Simulation summary

Compound, Symmetry, Case, Theory, Remark, Solute–vacancy binding enthalpy at 0 K (positive when the pair is bound) [eV]
Al3 Ni2, P-3m1, "Pd diffusion via vacancies, on Al's site, paired with a vacancy of Al", PBEsol on r2SCAN geometries, not checked against measurements; the host rearranges differently round the pair and the lone vacancy; in the lowest pair an atom of Ni has filled the Al vacancy and left its own site empty, 0.51
N1 V1, P-6m2, "In diffusion via vacancies, on V's site, paired with a vacancy of V", optB86b-vdW on r2SCAN geometries, not checked against measurements; a structure wasn't relaxed in its final electronic state, 0.70